{"formula": "tetragonal Ni2Cu2N", "sg": "P4/mmm, No. 123", "case": "+1.6% axial strain along [110] at fixed cross-section", "xc": "PBEsol", "average nearest-neighbor distance [Å]": 2.015, "minimum first-shell coordination distance d_min of Ni [Å]": 1.821, "longest center-to-vertex distance in the Ni coordination polyhedron [Å]": 2.709}